1. monoclinic La6O8(O2) (C2/m, no. 12), (201) surface plane: r²SCAN γ_surf 0.9 J/m2
2. rhombohedral Mg-Ni-Cu compound Mg2Ni3Cu (R-3m, no. 166), (20-25) surface plane, non-spin-polarized: r²SCAN γ_surf 1.8 J/m2
3. monoclinic Zr3TeO8 (P21/c, no. 14), (100) surface plane: r²SCAN γ_surf 0.1 J/m2
4. α-LiGaO2 (R-3m, no. 166), (0001) surface plane: r2SCAN+rVV10 γ_surf 1.3 J/m2
5. monoclinic Ag2CdSiO4 (Pc, no. 7), (101) surface plane: r2SCAN+rVV10 (remark: may be polar) γ_surf 0.9 J/m2
6. monoclinic ThB4O8 (C2/c, no. 15), (111) surface plane: r²SCAN γ_surf 1.0 J/m2
7. rhombohedral ordered CdTe0.5S0.5 (R3m, no. 160), (11-20) surface plane: r2SCAN+rVV10 γ_surf 0.3 J/m2
8. KTaW2Te3 (P21/m), (100) surface: r2SCAN+rVV10 γ_surf 0.3 J/m2